{"formula": "hexagonal C2PSbTi4", "sg": "P-6m2, hexagonal", "case": "Ge_{Sb} defect, 1 in 4", "xc": "DFT-r2SCAN", "density of states within about 0.4 eV of the Fermi level [states/eV per atom]": 0.440}
{"formula": "trigonal C3HfNb2", "sg": "P-3m1, trigonal", "case": "Zr_{Nb} defect, 1 in 8", "xc": "HISS", "density of states within about 0.4 eV of the Fermi level [states/eV per atom]": 0.212}
{"formula": "monoclinic As3Pd2Sr3", "sg": "P21/m, monoclinic", "case": "V_{Sr}⁰ defect (9-fold site), 32-atom cell", "xc": "DFT-PBEsol", "density of states within about 0.4 eV of the Fermi level [states/eV per atom]": 0.443}
{"formula": "La4PtPd3", "sg": "Pmm2", "xc": "DFT-r2SCAN", "density of states within about 0.4 eV of the Fermi level [states/eV per atom]": 0.737, "shear modulus (Hill average) [GPa]": 18.35, "Young's modulus (Hill average) [GPa]": 50.85, "Poisson's ratio (Hill average)": 0.386, "longitudinal speed of sound in a polycrystal [km/s]": 3.369, "transverse speed of sound in a polycrystal [km/s]": 1.452}
{"formula": "SnPt3Se8", "sg": "P-3m1", "case": "neutral Se vacancy (site 1 of 4), 36-atom cell", "xc": "optB88-vdW", "density of states within about 0.4 eV of the Fermi level [states/eV per atom]": 0.230}
{"formula": "monoclinic MgPt2Sn3Sr2", "sg": "Cm, monoclinic", "xc": "DFT-PBEsol", "density of states within about 0.4 eV of the Fermi level [states/eV per atom]": 0.381}
{"formula": "hexagonal Ge2IrMg4Pd", "sg": "P-6m2, hexagonal", "xc": "TM", "density of states within about 0.4 eV of the Fermi level [states/eV per atom]": 0.194}
{"formula": "hexagonal Ga3Pd2Sr", "sg": "P6/mmm, hexagonal", "xc": "r²SCAN+SOC", "density of states within about 0.4 eV of the Fermi level [states/eV per atom]": 0.480}